Computed values

PBEsol + Kubo-Greenwood gives randomly distributed Ti_Al substitutional defects in RuAl in No. 221 (c = 6.1/100 per lattice site, or 12% relative to Al sites only, static ions, directional average) an electrical resistivity in the T → 0 limit of 18.9 uOhm cm and a ratio of residual resistivity ρ<sub>0</sub> to defect content of 3.1 μΩ cm per % of sites.

PBEsol + Kubo-Greenwood gives randomly placed Zn atoms on Al sites in CuAl2 in I4/mcm (6.2 per 100 lattice sites, or 9% of the Al sites, atoms at rest, averaged over directions) (remark: may be somewhat high, as the method gives the perfect crystal a resistivity too) an electrical resistivity in the T → 0 limit of 3.7 uOhm cm and a ratio of residual resistivity ρ<sub>0</sub> to defect content of 0.60 μΩ cm per % of sites.

r²SCAN + Kubo-Greenwood on PBEsol geometries gives randomly distributed Mo_Sc substitutional defects in Al<sub>3</sub>Sc in No. 221 (c = 2.9/100 per lattice site, or 12% relative to Sc sites only, static ions, directional average) an electrical resistivity in the T → 0 limit of 39.9 uOhm cm and a ratio of residual resistivity ρ<sub>0</sub> to defect content of 14 μΩ cm per % of sites.

r²SCAN + Kubo-Greenwood on PBEsol geometries predicts that randomly distributed Ga_Ru substitutional defects in Ru in No. 194 (mean over directions with stationary atoms, 3.1 defects for every 100 sites of the host lattice) has an electrical resistivity in the T → 0 limit of 20.4 uOhm cm and a ratio of residual resistivity ρ<sub>0</sub> to defect content of 6.5 μΩ cm per % of sites.